3C-SiC [F-43m] / DFT (PBEsol) (remark: doubtful: it includes the strain energy of another functional's geometry) / structural energy difference relative to the R3m form 0.94 meV/atom
Ba3Y2O6 [No. 139] / DFT (PBEsol) / formation energy from the elements -3.05 eV/atom
HfZrCrN3 [No. 44], at 2 GPa / SevenNet-l3i5 (machine-learned potential) / average volume per atom 10.9 Å³ per atom
TaNb3N4 [No. 12] / DFT (PBE) (remark: doubtful: it includes the strain energy of another functional's geometry) / formation energy from the elements -1.01 eV/atom
Cr2WMoN4 [No. 25], +0.75% biaxial strain in the (001) plane / DFT (PBEsol) / average volume per atom 9.2 Å³ per atom
ZrSi3C2Ge2 [No. 160] / r2SCAN meta-GGA (remark: doubtful) / mean density of states in a window of roughly ±0.2 eV centred on E_F 0.341 states/eV per atom
Li2TaNbO6 [No. 12] / DFT-LDA / energy relative to the C2 ordering -0.488 meV/atom
GeSiS2Se2 [No. 5], C2 order with 50% unlike pairs / optB88-vdW (remark: doubtful: it includes the strain energy of another functional's geometry) / relative energy taking the C2 atomic ordering with 67% unlike-species pairs as zero 5.009 meV/atom
antifluorite dilithium telluride / HSE06@PBE / calculated band gap E_g 3.13 eV
MgZnO2 [P3m1] / PET-OMAD-S (machine-learned potential) / average volume per atom 11.9 Å³ per atom
Ge2SSe [No. 31], -0.5% uniaxial strain along [100] / rev-vdW-DF2 / average volume per atom 22.3 Å³ per atom
YLuAl2O6 [No. 164] / DFT (PBEsol) / hole effective mass (harmonic mean over directions) 1.261 mₑ